First-principles data

Ni2Au2Zn3 intermetallic (C2/m) by r²SCAN => absorptive part of the interband relative permittivity at 0.5 eV 62, absorptive part of the interband relative permittivity at 0.75 eV 34, absorptive part of the interband relative permittivity at 1 eV 32, absorptive part of the interband relative permittivity at 1.25 eV 21, absorptive part of the interband relative permittivity at 1.5 eV 18, absorptive part of the interband relative permittivity at 2 eV 15
Ba2PdCmO6 (Fm-3m) by r²SCAN => average volume of barium atoms by Bader partitioning 22.5 Å^3, average volume of palladium atoms by Bader partitioning 10.8 Å^3, average Bader volume of Cm 14.4 Å^3, average volume of oxygen atoms by Bader partitioning 12.8 Å^3
paramelaconite (Cu4O3) by r²SCAN => paramagnetic Curie temperature θ_p -107 K
Rb2GeBr5Cl (I4mm) by r2SCAN+rVV10 => energy above hull (E_hull) 4 meV/atom, crystal binding energy relative to isolated atoms 2.93 eV/atom, calculated density 4.11 g/cm³
HgGa2Te2S2 (C2) by r2SCAN+rVV10 => hole effective mass at 11° from the a axis 0.17 m₀, m_h* along b 0.81 m₀, hole effective mass m_h* at 11° from the (001) normal 1.5 m₀
La2Ni3AuSn4 intermetallic (P-4m2) by r²SCAN => N(E_F) with SOC 0.49 per eV per atom
potassium promethium holmium selenide (K3PmHo2Se6) (C2/m) by r2SCAN+rVV10 => conduction-band effective mass 0.52 m₀
rubidium thallium copper chloride (RbTlCuCl4) (P21/m) by r2SCAN+rVV10 => spacing between the uppermost valence band and the next one of like spin 0.01 eV
barium praseodymium technetium nitride (BaPrTcN4) (P21/m) by r²SCAN => electron effective mass for density of states calculations 2.3 m₀, effective DOS N_c (T = 300 K) 8.5e+19 cm^-3, splitting between the lowest and second-lowest conduction bands 0.44 eV, hole effective mass 2.9 m₀, m_h* (DOS) 4.3 m₀, effective valence band density of states (300 K) 2.3e+20 cm^-3
AuGeP (R3m) by r²SCAN => calculated band-gap energy 0.97 eV
SrMg2Zn2In2 intermetallic (R-3m) by r²SCAN => absorptive part of the interband relative permittivity at 0.5 eV 13, absorptive part of the interband relative permittivity at 0.75 eV 16, absorptive part of the interband relative permittivity at 1 eV 22, absorptive part of the interband relative permittivity at 1.25 eV 28, absorptive part of the interband relative permittivity at 1.5 eV 30, absorptive part of the interband relative permittivity at 2 eV 31
Y6RhP2S3 (C2/m) by r²SCAN => real part of the dielectric function at 633 nm 4.1, imaginary part of the relative permittivity at 633 nm 7.3